- Ni$_2$MnIn in I4/mmm, No. 139: r2SCAN with spin–orbit coupling orbital moment μ$_L$ of Mn for spins parallel to the c axis 0.018 μ_B, orbital moment of Mn for a-axis magnetisation 0.017 μ_B
- SrIrO$_4$ in Pbcm, No. 57: r²SCAN modulus of the iridium nuclear quadrupole coupling e²Qq/h 1029 MHz, highest ν$_{NQR}$(Ir) 518 MHz